First-principles data

According to scalar-relativistic PBE0, a free pair of neutral strontium and ruthenium atoms (lowest electronic state found, head-on collision, by centre-of-mass energy) (remark: not checked against measurements) has an apsis of the collision at 1000 eV of 0.660 Å and an apsis of the collision at 3000 eV of 0.4696 Å.

According to scalar-relativistic ωB97M-V, a free pair of neutral rhodium and tantalum atoms (lowest electronic state found, head-on collision, by centre-of-mass energy) (remark: not checked against measurements) has an apsis of the collision at 300 eV of 0.941 Å, an apsis of the collision at 1000 eV of 0.717 Å and an apsis of the collision at 3000 eV of 0.529 Å.

According to scalar-relativistic Hartree-Fock, a free pair of neutral germanium and mercury atoms (lowest electronic state found, head-on collision, by centre-of-mass energy) (remark: not checked against measurements) has an apsis of the collision at 1000 eV of 0.683 Å and an apsis of the collision at 3000 eV of 0.504 Å.

At the scalar-relativistic PBE0 level, a free pair of neutral strontium and rhodium atoms (lowest electronic state found, head-on collision, by centre-of-mass energy) (remark: not checked against measurements) shows an apsis of the collision at 1000 eV of 0.665 Å and an apsis of the collision at 3000 eV of 0.472 Å.

At the scalar-relativistic MP2 level, a free pair of neutral indium and xenon atoms (lowest electronic state found, head-on collision, by centre-of-mass energy) (remark: not checked against measurements) shows an apsis of the collision at 1 eV of 2.651 Å, an apsis of the collision at 3 eV of 2.321 Å, an apsis of the collision at 10 eV of 1.947 Å, an apsis of the collision at 30 eV of 1.614 Å, an apsis of the collision at 100 eV of 1.275 Å and an apsis of the collision at 300 eV of 1.009 Å.

According to scalar-relativistic r²SCAN, a free pair of neutral cesium and rhenium atoms (lowest electronic state found, head-on collision, by centre-of-mass energy) (remark: not checked against measurements) has an apsis of the collision at 300 eV of 1.018 Å, an apsis of the collision at 1000 eV of 0.761 Å and an apsis of the collision at 3000 eV of 0.561 Å.

At the scalar-relativistic LDA level, an isolated pair of neutral K and Pd atoms (lowest electronic state found, head-on collision, by centre-of-mass energy) (remark: not checked against measurements) shows an apsis of the collision at 1 eV of 1.767 Å, an apsis of the collision at 3 eV of 1.670 Å, an apsis of the collision at 10 eV of 1.494 Å, an apsis of the collision at 30 eV of 1.285 Å, an apsis of the collision at 100 eV of 1.026 Å and an apsis of the collision at 300 eV of 0.804 Å.

At the scalar-relativistic MP2 level, an isolated pair of neutral Ti and Y atoms (lowest electronic state found, head-on collision, by centre-of-mass energy) (remark: not checked against measurements; far from CCSD(T), as second order isn't enough) shows an apsis of the collision at 10 eV of 1.514 Å and an apsis of the collision at 30 eV of 1.305 Å.

At the scalar-relativistic CCSD(T) level, a free pair of neutral nitrogen and niobium atoms (lowest electronic state found, head-on collision, by centre-of-mass energy) (remark: not checked against measurements) shows an apsis of the collision at 1 eV of 1.276 Å, an apsis of the collision at 3 eV of 1.240 Å, an apsis of the collision at 10 eV of 1.151 Å, an apsis of the collision at 30 eV of 1.014 Å, an apsis of the collision at 300 eV of 0.627 Å and an apsis of the collision at 1000 eV of 0.4178 Å.

According to scalar-relativistic ωB97M-V, a free pair of neutral hydrogen and antimony atoms (lowest electronic state found, head-on collision, by centre-of-mass energy) (remark: not checked against measurements) has an apsis of the collision at 1 eV of 1.220 Å, an apsis of the collision at 3 eV of 1.143 Å, an apsis of the collision at 10 eV of 0.984 Å, an apsis of the collision at 30 eV of 0.777 Å, an apsis of the collision at 100 eV of 0.534 Å and an apsis of the collision at 300 eV of 0.3573 Å.

According to scalar-relativistic LDA, a free pair of neutral potassium and thallium atoms (lowest electronic state found, head-on collision, by centre-of-mass energy) (remark: not checked against measurements; lacks spin-orbit coupling, which matters here) has an apsis of the collision at 1 eV of 2.337 Å, an apsis of the collision at 3 eV of 2.089 Å, an apsis of the collision at 10 eV of 1.767 Å, an apsis of the collision at 30 eV of 1.460 Å and an apsis of the collision at 100 eV of 1.140 Å.

According to scalar-relativistic LDA, a free pair of neutral niobium and cadmium atoms (lowest electronic state found, head-on collision, by centre-of-mass energy) (remark: not checked against measurements) has an apsis of the collision at 1 eV of 2.141 Å, an apsis of the collision at 3 eV of 1.985 Å, an apsis of the collision at 10 eV of 1.735 Å, an apsis of the collision at 30 eV of 1.470 Å, an apsis of the collision at 100 eV of 1.175 Å and an apsis of the collision at 300 eV of 0.927 Å.